trigonal CaY2Se3 (space group P-3m1, #164)
functional: DFT-r2SCAN
mean atomic volume: 24.6 Å3/atom

orthorhombic NiPaSn2S5 (space group Cmc21, #36)
functional: r2SCAN+rVV10
mean atomic volume: 23.5 Å3/atom

Sc3TiCo2 (space group Cmcm)
functional: DFT-r2SCAN
mean atomic volume: 17.6 Å3/atom

MnP2O7 (space group P21/c)
functional: r2SCAN+U
mean atomic volume: 11.6 Å3/atom